We ran ωB97X-D3(BJ) on gaseous MoO2(acac)2⁻ (doublet, anion of: bis(acetylacetonato)dioxomolybdenum) and found that its shortest central atom–ligand distance d(Mo–O) is 1.712 Å, its center-to-ligand d$_{max}$(Mo–O) is 2.268 Å, its O-Mo-O bond angle (min.) is 71 ° and its widest O–Mo–O angle is 171 °.
We ran ωB97X-D3(BJ) on gaseous MoO2Cl2(OMe2) (name: dichloro(dimethyl ether)dioxomolybdenum) and found that its shortest central atom–ligand distance d(Mo–O) is 1.657 Å, its center-to-ligand d$_{max}$(Mo–O) is 2.454 Å, its distance between the central Mo atom and a coordinating Cl atom is 2.277 Å, its θ_Cl-Mo-Cl is 124 °, its smallest Cl–Mo–O bond angle is 78 ° and its widest angle at molybdenum between Mo–Cl and Mo–O bonds is 114 °.
We ran ωB97X-D3(BJ) on gaseous Mo(OAc)2⁺ (quartet, cation of: bis(acetato)molybdenum) and found that its shortest central atom–ligand distance d(Mo–O) is 1.998 Å, its center-to-ligand d$_{max}$(Mo–O) is 2.093 Å, its O-Mo-O bond angle (min.) is 64 ° and its widest O–Mo–O angle is 177 °.
We ran ωB97X-D3(BJ) on gaseous MoO(OMe)2⁻ (doublet, anion of: dimethoxooxomolybdenum) and found that its shortest central atom–ligand distance d(Mo–O) is 1.693 Å, its center-to-ligand d$_{max}$(Mo–O) is 1.950 Å, its O-Mo-O bond angle (min.) is 116 ° and its widest O–Mo–O angle is 122 °.
When gaseous Mo(OEt)4 is calculated with PBE0-D3(BJ), the shortest Mo-O bond length (center to ligand) is 1.881 Å, the longest Mo-O bond length, centre to ligand is 1.939 Å, the q(Mo) of the central atom, IAO is 1.56 e and the QTAIM charge on the central Mo is 2.23 e.
We ran ωB97X-D3(BJ) on gaseous MoO(acac)2⁺ (doublet, cation of: bis(acetylacetonato)oxomolybdenum) and found that its shortest central atom–ligand distance d(Mo–O) is 1.633 Å, its center-to-ligand d$_{max}$(Mo–O) is 1.989 Å, its O-Mo-O bond angle (min.) is 84 ° and its widest O–Mo–O angle is 144 °.
We ran ωB97X-D3(BJ) on gaseous MoO(acac) (name: (acetylacetonato)oxomolybdenum) (remark: a ground state's spin is unsure) and found that its shortest central atom–ligand distance d(Mo–O) is 1.659 Å, its center-to-ligand d$_{max}$(Mo–O) is 1.998 Å, its O-Mo-O bond angle (min.) is 91 ° and its widest O–Mo–O angle is 135 °.
When gaseous MoO(OMe)⁺ (triplet, cation of: methoxooxomolybdenum) is calculated with ωB97X-D3(BJ), the shortest central atom–ligand distance d(Mo–O) is 1.630 Å, the center-to-ligand d$_{max}$(Mo–O) is 1.815 Å and the θ_O-Mo-O is 130 °.
We ran ωB97X-D3(BJ) on gaseous MoOCl(OH)⁻ (doublet, anion of: chloro(hydroxo)oxomolybdenum) and found that its shortest central atom–ligand distance d(Mo–O) is 1.676 Å, its center-to-ligand d$_{max}$(Mo–O) is 1.954 Å, its Mo–Cl interatomic distance is 2.351 Å, its ∠Cl–Mo–O is 119 ° and its θ_O-Mo-O is 122 °.
When gaseous Mo(OAc)3⁻ (quintet, anion of: tris(acetato)molybdenum) is calculated with ωB97X-D3(BJ), the shortest central atom–ligand distance d(Mo–O) is 2.108 Å, the center-to-ligand d$_{max}$(Mo–O) is 3.007 Å, the O-Mo-O bond angle (min.) is 48 ° and the widest O–Mo–O angle is 164 °.
We ran ωB97X-D3(BJ) on gaseous MoO2(NEt2)⁺ (singlet, cation of: (diethylamido)dioxomolybdenum) and found that its shortest central atom–ligand distance d(Mo–O) is 1.654 Å, its center-to-ligand d$_{max}$(Mo–O) is 1.667 Å, its Mo–N interatomic distance is 1.859 Å, its smallest N–Mo–O bond angle is 106 °, its widest angle at molybdenum between Mo–N and Mo–O bonds is 107 ° and its θ_O-Mo-O is 110 °.
When gaseous Mo(OiPr)5 is calculated with PBE0-D3(BJ), the shortest Mo-O bond length (center to ligand) is 1.842 Å, the longest Mo-O bond length, centre to ligand is 1.928 Å, the q(Mo) of the central atom, IAO is 1.74 e and the QTAIM charge on the central Mo is 2.59 e.
When gaseous MoO2Cl2(OMe2)⁺ (doublet, in loosely held pieces, cation of: dichloro(dimethyl ether)dioxomolybdenum) is calculated with ωB97X-D3(BJ), the shortest d(Mo–O) is 1.666 Å and the shortest d(Mo–Cl) is 2.213 Å.
We ran ωB97X-D3(BJ) on gaseous Mo(acac) (name: (acetylacetonato)molybdenum) (remark: a ground state's spin is unsure) and found that its shortest central atom–ligand distance d(Mo–O) is 2.011 Å, its center-to-ligand d$_{max}$(Mo–O) is 2.214 Å and its θ_O-Mo-O is 85 °.
When gaseous Mo(OH)4 (name: tetrahydroxomolybdenum) is calculated with ωB97X-D3(BJ), the shortest central atom–ligand distance d(Mo–O) is 1.885 Å, the center-to-ligand d$_{max}$(Mo–O) is 1.936 Å, the O-Mo-O bond angle (min.) is 93 ° and the widest O–Mo–O angle is 119 °.
When gaseous [Mo(OMe)5]2 is calculated with PBE0-D3(BJ) (remark: a ground state's spin is unsure), the shortest Mo-O bond length (center to ligand) is 1.872 Å, the longest Mo-O bond length, centre to ligand is 2.120 Å, the q(Mo) of the central atom, IAO is 1.75 e, the QTAIM charge on the central Mo is 2.65 e and the d(M···M), M = central atom is 3.300 Å.